Calculated properties

compound, symmetry, method, magnetic moment [μB per atom]
Cu2GaTe2I, I-4m2, r2SCAN+rVV10, 0.00